Computed values

compound	symmetry	method	square root of the one-axis MSD of germanium atoms at 298 K from vdW-corrected r²SCAN [Å]
Hf4Be2GeSiTe2	Pmm2	r2SCAN+rVV10, harmonic	0.064